MgCdAgCu (F222, no. 22) | r2SCAN | density of states within about 0.4 eV of the Fermi level: 0.264 states/eV per atom
Nb5As4 (I4/m), V substituting for Nb (12-fold site), 1 in 15 | r2SCAN | density of states within about 0.4 eV of the Fermi level: 0.419 states/eV per atom
Hf2Zr2MoC5 (R3m, no. 160) | r2SCAN+D3(BJ)-ATM | density of states within about 0.4 eV of the Fermi level: 0.214 states/eV per atom
Ta2RhAl3 (P6_3/mmc, no. 194) | r2SCAN+SOC | density of states within about 0.4 eV of the Fermi level: 0.550 states/eV per atom